Simulation summary

With DFT (r2SCAN), we obtain for SmNiBC in P4/nmm a minimum over directions of the r2SCAN phonon-limited resistivity ρ at 300 K of 18.06 μΩ-cm, a ρ_max/ρ_min over crystal directions in r2SCAN of 1.42, a phonon-limited resistivity at 77 K from the Ziman formula (r2SCAN) of 1.87 μΩ-cm, a temperature coefficient of the phonon-limited resistivity at 300 K of 0.448 % per K, a Drude relaxation time at 300 K (r2SCAN) of 25.1 fs and a ħω_p (r²SCAN) of 3.12 eV.
Calculations on hexagonal MgZr3N4 in P6_3/mmc with DFT (PBEsol) yield a V/N of 11.5 Å^3/atom.